According to DD-r²SCAN, Hg on Hf's site in monoclinic HfO2 in P21/c (net spin 1 μB at charge -1 and 0 μB at charge -2) (remark: the host also self-traps holes; such values missed their lab check) has a photoluminescence linewidth at 0 K for recombination of a valence-band hole with the defect in charge state -2 of 0.40 eV.